Simulation summary

Calculations on the recoil ejection of AlO from the surface of O/Al(111) at a coverage of 21.8 atoms/nm² (outward normal recoil on the AlO moiety as a whole, bridging ligands shared with neighbours included, surface coordination 4 Al-Al/3 Al-O/2 O-Al, Al 0.66 Å down from the highest atom, 0.83 nm² surface cell, 0 K, 15.28 eV, one trajectory) with r²SCAN molecular dynamics yield a surface-normal KE of AlO at 66.61 fs of 2.21 eV, a surface-normal KE of AlO at 83.74 fs of 1.67 eV and a surface-normal KE of AlO at 102.73 fs of 1.41 eV.